Simulation summary

Calculations on K2NaNF6 [Fm-3m] with SevenNet-0 (machine-learned potential) yield a minimum optical phonon frequency ω_min at the Γ point (imaginary modes negative) of 53.97 cm-1.